An O atom (bonded to 1 In, 1 Ga and 1 Zn; 3.74 Å from the defect) at an O vacancy with one H 3.2 Å away (charge -1; as H on metal; the missing O was bonded to 2 In, 1 Ga and 1 Zn; the metals nearest to the vacant site are Ga at 1.5 Å, In at 1.9 Å, In at 2.1 Å, Ga at 3.7 Å and In at 3.8 Å) in In-Ga-Zn oxide (amorphous, 4:1:1 metal atomic ratio) was studied in DFT (r2SCAN) (remark: not checked against measurements; a learned potential made the glass; it may ionize in a larger cell; metals trap two of the electrons, and in HSE06 such forms are almost never as stable as charge +1; includes a lasting rearrangement of the glass; without the cell's charged background, about 0.2 eV higher per unit of positive charge; with the core hole its sign may differ), where its initial-state O 1s binding-energy shift (relative to its element's mean in the defect-free film) equals 0.09 eV and its initial-state O 1s binding-energy shift (relative to the same atom without the defect) equals -0.20 eV.
Within DFT (r2SCAN), an O atom (neighbours Ga at 1.84 Å (which has 4 O), Ga at 1.92 Å (4 O), Zn at 1.98 Å (3 O); 2.45 Å from the defect) at an O vacancy holding one H (charge +1; as H on metal; the missing O was bonded to 1 Ga and 3 Zn; nearest metals Zn at 1.9 Å, Zn at 1.9 Å, Ga at 2.0 Å, Zn at 2.4 Å and Zn at 3.7 Å) in amorphous Ga-Zn oxide (Ga:Zn = 1:1) (remark: not checked against measurements; a learned potential made the glass; without the cell's charged background, about 0.2 eV higher per unit of positive charge; with the core hole its sign may differ) is found to have an initial-state O 1s binding-energy shift (relative to its element's mean in the defect-free film) of 0.15 eV and an initial-state O 1s binding-energy shift (relative to the same atom without the defect) of 0.67 eV.
Within DFT (r2SCAN), an O atom (bonded to 3 Ga; 3.32 Å from the defect) at an O vacancy holding one H (charge -1; as H on metal; the missing O was bonded to 3 Ga; nearest metals Ga at 1.5 Å, Ga at 2.0 Å, Zn at 2.7 Å, Ga at 2.8 Å and Zn at 3.4 Å) in amorphous GaZnO_x (Ga/Zn = 2/1) (remark: not checked against measurements; a learned potential made the glass; metals trap two of the electrons; without the cell's charged background, about 0.2 eV higher per unit of positive charge; with the core hole its sign may differ) is found to have an initial-state O 1s binding-energy shift (relative to its element's mean in the defect-free film) of -0.71 eV and an initial-state O 1s binding-energy shift (relative to the same atom without the defect) of -0.20 eV.
Within DFT (r2SCAN), an O atom (bonded to 3 Ga; 3.94 Å from the defect) at an O vacancy (charge +2; the missing O was bonded to 3 Ga; nearest metals Ga at 2.0 Å, Ga at 2.1 Å, Ga at 2.2 Å, In at 3.2 Å and Ga at 3.7 Å) in amorphous InGaO_x (In/Ga = 1/2) (remark: not checked against measurements; a learned potential made the glass; includes a lasting rearrangement of the glass; without the cell's charged background, about 0.2 eV higher per unit of positive charge; with the core hole its sign may differ) is found to have an initial-state O 1s binding-energy shift (relative to its element's mean in the defect-free film) of 0.28 eV and an initial-state O 1s binding-energy shift (relative to the same atom without the defect) of 0.29 eV.
Within DFT (r2SCAN), an O atom (bonded to 4 Zn; 3.34 Å from the defect) at an O vacancy with one H 4.2 Å away (charge -1; as H on metal; the missing O was bonded to 2 In and 2 Zn; the metals nearest to the vacant site are In at 1.6 Å, Zn at 2.0 Å, Zn at 2.5 Å, In at 3.1 Å and Zn at 3.3 Å) in amorphous InZnO_x (In/Zn = 1/2) (remark: not checked against measurements; a learned potential made the glass; it may ionize in a larger cell; metals trap two of the electrons, and in HSE06 such forms are almost never as stable as charge +1; without the cell's charged background, about 0.2 eV higher per unit of positive charge; with the core hole its sign may differ) is found to have an initial-state O 1s binding-energy shift (relative to its element's mean in the defect-free film) of -0.29 eV and an initial-state O 1s binding-energy shift (relative to the same atom without the defect) of -0.55 eV.
An O atom (bonded to 3 In; 3.15 Å from the defect) at an O vacancy (charge +2; the missing O was bonded to 3 In; nearest metals In at 2.2 Å, In at 2.3 Å, In at 2.5 Å, In at 3.4 Å and In at 3.4 Å) in amorphous InGaO_x (In/Ga = 2/1) was studied in DFT (r2SCAN) (remark: not checked against measurements; a learned potential made the glass; without the cell's charged background, about 0.2 eV higher per unit of positive charge; with the core hole its sign may differ), where its initial-state O 1s binding-energy shift (relative to its element's mean in the defect-free film) equals -0.54 eV and its initial-state O 1s binding-energy shift (relative to the same atom without the defect) equals 0.29 eV.
Within DFT (r2SCAN), an O atom (neighbours Ga at 1.91 Å (which has 5 O), Ga at 2.02 Å (4 O), In at 2.12 Å (6 O), In at 2.43 Å (7 O); 2.51 Å from the defect) at an O vacancy with one H 2.1 Å away (charge -1; as H on metal; the missing O was bonded to 2 Ga and 1 Zn; the metals nearest to the vacant site are Ga at 1.6 Å, Zn at 1.9 Å, Ga at 1.9 Å, Ga at 2.7 Å and Zn at 3.4 Å) in In-Ga-Zn oxide (amorphous, 2:1:1 metal atomic ratio) (remark: not checked against measurements; a learned potential made the glass; it may ionize in a larger cell; metals trap two of the electrons, and in HSE06 such forms are almost never as stable as charge +1; without the cell's charged background, about 0.2 eV higher per unit of positive charge; with the core hole its sign may differ) is found to have an initial-state O 1s binding-energy shift (relative to its element's mean in the defect-free film) of 0.17 eV and an initial-state O 1s binding-energy shift (relative to the same atom without the defect) of 0.44 eV.
An O atom (bonded to 2 Ga and 1 Zn; 3.38 Å from the defect) at an O vacancy holding two H (charge 0; as two H on metals; the missing O was bonded to 2 Ga and 2 Zn; nearest metals Zn at 1.9 Å, Ga at 2.0 Å, Ga at 2.1 Å, Zn at 2.4 Å and Zn at 3.4 Å) in In-Ga-Zn oxide (amorphous, 1:3:2 metal atomic ratio) was studied in DFT (r2SCAN) (remark: not checked against measurements; a learned potential made the glass; with the core hole its sign may differ), where its initial-state O 1s binding-energy shift (relative to its element's mean in the defect-free film) equals 0.03 eV and its initial-state O 1s binding-energy shift (relative to the same atom without the defect) equals -0.10 eV.
An O atom (bonded to 2 Ga and 2 Zn; 3.03 Å from the defect) at an O vacancy (charge 0; the missing O was bonded to 2 Ga and 2 Zn; nearest metals Ga at 1.5 Å, Zn at 1.6 Å, Zn at 2.3 Å, Ga at 2.7 Å and Ga at 3.5 Å) in In-Ga-Zn oxide (amorphous, 1:3:6 metal atomic ratio) was studied in DFT (r2SCAN) (remark: not checked against measurements; a learned potential made the glass; with the core hole its sign may differ), where its initial-state O 1s binding-energy shift (relative to its element's mean in the defect-free film) equals 0.77 eV and its initial-state O 1s binding-energy shift (relative to the same atom without the defect) equals -0.06 eV.
Within DFT (r2SCAN), an O atom (bonded to 2 Ga and 1 Zn; to 1 In, 2 Ga and 1 Zn without the defect; 2.80 Å from the defect) at interstitial H (charge +1; as a hydroxyl; nearest metals Ga at 2.5 Å, Ga at 2.6 Å, Ga at 2.6 Å, Zn at 2.7 Å and In at 2.8 Å) in In-Ga-Zn oxide (amorphous, 2:3:1 metal atomic ratio) (remark: not checked against measurements; a learned potential made the glass; without the cell's charged background, about 0.2 eV higher per unit of positive charge; with the core hole its sign may differ) is found to have an initial-state O 1s binding-energy shift (relative to its element's mean in the defect-free film) of -0.33 eV and an initial-state O 1s binding-energy shift (relative to the same atom without the defect) of 0.30 eV.
Within DFT (r2SCAN), an O atom (bonded to 3 In and 1 Ga; 3.08 Å from the defect) at an O vacancy holding two H (charge 0; as two H on metals; the missing O was bonded to 3 In and 1 Ga; nearest metals Ga at 2.1 Å, In at 2.2 Å, In at 2.2 Å, In at 2.3 Å and In at 3.6 Å) in amorphous InGaO_x (In/Ga = 3/1) (remark: not checked against measurements; a learned potential made the glass; with the core hole its sign may differ) is found to have an initial-state O 1s binding-energy shift (relative to its element's mean in the defect-free film) of 0.29 eV and an initial-state O 1s binding-energy shift (relative to the same atom without the defect) of -0.08 eV.
Within DFT (r2SCAN), an O atom (bonded to 1 In and 2 Zn; to 2 In and 2 Zn without the defect; 3.66 Å from the defect) at an O vacancy (charge +2; the missing O was bonded to 2 In and 2 Zn; nearest metals Zn at 2.3 Å, In at 2.3 Å, In at 2.4 Å, Zn at 2.9 Å and Zn at 3.2 Å) in In-Ga-Zn oxide (amorphous, 1:1:2 metal atomic ratio) (remark: not checked against measurements; a learned potential made the glass; includes a lasting rearrangement of the glass; without the cell's charged background, about 0.2 eV higher per unit of positive charge; with the core hole its sign may differ) is found to have an initial-state O 1s binding-energy shift (relative to its element's mean in the defect-free film) of -0.21 eV and an initial-state O 1s binding-energy shift (relative to the same atom without the defect) of -0.24 eV.